formula; symmetry; case; functional; result
Ni4ZnO5; Immm; +1% (001) biaxial strain; DFT-PBE; "longest distance from Ni to its first shell of neighbours 2.142 Å; strain normal to the (001) plane -1.045 %"
PdNiSi2; Pmn21; -1.2% (010) biaxial strain; DFT-PBEsol; "longest distance from Ni to its first shell of neighbours 2.836 Å; strain normal to the (010) plane 1.162 %"
FeNiB2; Amm2; +1% uniaxial strain along [010]; DFT-PBEsol; "longest distance from Ni to its first shell of neighbours 2.136 Å; mean transverse strain -0.296 %"
Ni3In2Bi2; C2/m; +1.2% (010) biaxial strain; DFT-PBEsol; "longest distance from Ni to its first shell of neighbours 2.890 Å; strain normal to the (010) plane -1.155 %"
MnCoPtNi; Pmmm; +4.5% biaxial strain in the (001) plane; DFT-PBE; "longest distance from Ni to its first shell of neighbours 2.725 Å; strain normal to the (001) plane -4.348 %"
CoNiB2; P21/m; uniaxially strained by -2.4% along [001]; DFT-PBEsol; "longest distance from Ni to its first shell of neighbours 2.167 Å; mean transverse strain 0.737 %"
Pt4PdNi3Si8; Pm; -0.8% (001) biaxial strain; DFT (LDA); "longest distance from Ni to its first shell of neighbours 2.833 Å; strain normal to the (001) plane 0.834 %"
NiCu3; Cmmm; at 1.5 GPa; DFT-r2SCAN; "longest distance from Ni to its first shell of neighbours 2.874 Å; change in volume -0.827 %"
MnP-type nickel monosilicide; -; uniaxially strained by -2% along [001]; DFT-PBE; "longest distance from Ni to its first shell of neighbours 2.677 Å; mean transverse strain 0.610 %"
MgY2NiAg; Cmmm; +3% biaxial strain in the (100) plane; DFT-PBEsol; "longest distance from Ni to its first shell of neighbours 3.175 Å; strain normal to the (100) plane -2.416 %"
MnFe4Pt2Ni3; Pm; -1% uniaxial strain along [010]; DFT-PBE; "longest distance from Ni to its first shell of neighbours 2.690 Å; mean transverse strain 0.260 %"
CoNiGe2; Pmn21; -; DFT-PBE; longest distance from Ni to its first shell of neighbours 2.890 Å
Mn3Ni3Sn2; Amm2; -1.2% (001) biaxial strain; DFT-PBEsol; "longest distance from Ni to its first shell of neighbours 2.932 Å; strain normal to the (001) plane 1.226 %"
NaNiSe2; C2/c; +2% (001) biaxial strain; DFT-PBEsol; "longest distance from Ni to its first shell of neighbours 2.322 Å; strain normal to the (001) plane -1.683 %"
CoNiF4; Cmmm; +2.4% (001) biaxial strain; DFT-PBE; "longest distance from Ni to its first shell of neighbours 2.065 Å; strain normal to the (001) plane -2.010 %"
PdNi2; C2/c; +1.6% (010) biaxial strain; DFT-PBEsol; "longest distance from Ni to its first shell of neighbours 2.624 Å; strain normal to the (010) plane -1.200 %"
AgCu3Ni2Sn2; Pm; +2% biaxial strain in the (001) plane; DFT-PBEsol; "longest distance from Ni to its first shell of neighbours 2.880 Å; strain normal to the (001) plane -2.009 %"
FeMnPtNi; Pmmm; -; DFT-PBEsol; longest distance from Ni to its first shell of neighbours 2.595 Å
monoclinic trinickel tetraselenide; -; +3% (010) biaxial strain; DFT-PBE; "longest distance from Ni to its first shell of neighbours 2.750 Å; strain normal to the (010) plane -2.573 %"
Ni3Sn2; Pnma; -2% biaxial strain in the (001) plane; DFT-PBEsol; "longest distance from Ni to its first shell of neighbours 2.880 Å; strain normal to the (001) plane 1.756 %"
PdNiGe2; P21/c; +3% (001) biaxial strain; DFT-PBE; "longest distance from Ni to its first shell of neighbours 3.021 Å; strain normal to the (001) plane -3.665 %"
Ni2PAs; C2/m; at 2 GPa; DFT-PBEsol; "longest distance from Ni to its first shell of neighbours 2.588 Å; change in volume -1.157 %"
Hf2CoNi3Si4; C222; +1.5% (001) biaxial strain; DFT-PBE; "longest distance from Ni to its first shell of neighbours 2.286 Å; strain normal to the (001) plane -1.169 %"
AgAuNi4Sn4; Pm; +2.4% uniaxial strain along [010]; DFT (LDA); "longest distance from Ni to its first shell of neighbours 2.821 Å; mean transverse strain -0.812 %"